{"compound": "monoclinic GeSi11", "space_group": "C2", "system": "[100]–[010] shear strain: +1.5%", "method": "DFT-LDA", "directionally averaged hole effective mass (harmonic mean) [m_e]": 0.217, "ΔE vs. the undeformed cell [meV/atom]": 1.055, "τ [GPa]": 1.125}
{"compound": "2H-SiC", "system": "[1-100]–[0001] shear strain: +2.25%", "method": "DFT-LDA", "directionally averaged hole effective mass (harmonic mean) [m_e]": 0.703, "expt.": "unstrained SiC (4H, P63mc): hole mass = 1 m_e (300 K)"}
{"compound": "LiCu3O2", "space_group": "R-3m", "method": "GGA-PBEsol", "directionally averaged hole effective mass (harmonic mean) [m_e]": 0.482, "Hill shear modulus [GPa]": 8.62, "Hill-averaged Young's modulus [GPa]": 25.12, "C11 [GPa]": 110.2, "C12 [GPa]": 98.16}
{"compound": "monoclinic Zn2Mg2STe3", "space_group": "Pm", "system": "+0.8% (001) biaxial strain", "method": "GGA-PBEsol", "directionally averaged hole effective mass (harmonic mean) [m_e]": 0.290, "ΔE vs. the undeformed cell [meV/atom]": 0.784, "half-trace of the in-plane stress tensor (compression negative) [GPa]": 0.617}
{"compound": "AlCaLiF6 (LiCAF)", "method": "GGA-PBE", "remark": "doubtful", "directionally averaged hole effective mass (harmonic mean) [m_e]": 8.359}
{"compound": "tetragonal Zn2Na2CSe", "space_group": "P4mm", "method": "mBJ", "directionally averaged hole effective mass (harmonic mean) [m_e]": 1.154}
{"compound": "trigonal ZnCdO2", "space_group": "P3m1", "method": "SCAN", "directionally averaged hole effective mass (harmonic mean) [m_e]": 0.250}
{"compound": "Pb2SnTiO6", "space_group": "Amm2", "method": "PW91", "remark": "doubtful", "directionally averaged hole effective mass (harmonic mean) [m_e]": 0.704}
{"compound": "rhombohedral CSi13", "space_group": "R3", "method": "GFN1-xTB (tight binding)", "directionally averaged hole effective mass (harmonic mean) [m_e]": 0.454, "Hill shear modulus [GPa]": 52.01, "Hill-averaged Young's modulus [GPa]": 132.5, "C11 [GPa]": 175.5, "C12 [GPa]": 63.16}
{"compound": "tetragonal CuLaOSe", "space_group": "P4/nmm", "system": "keeping the LaCuOS lattice", "method": "r²SCAN", "directionally averaged hole effective mass (harmonic mean) [m_e]": 0.601, "expt.": "CuLaOSe (P4/nmm): hole mass = 1.6 m_e (film, 1.7e+21 carriers per cm³, Mg-doped, degenerate, Drude analysis with Hall data, free-carrier absorption)"}
{"compound": "monoclinic AlScO3", "space_group": "C2/m", "method": "GGA-PBE", "remark": "doubtful", "directionally averaged hole effective mass (harmonic mean) [m_e]": 2.272}
{"compound": "orthorhombic AlBa3As3", "space_group": "Cmce", "method": "GGA-PBE", "directionally averaged hole effective mass (harmonic mean) [m_e]": 0.799}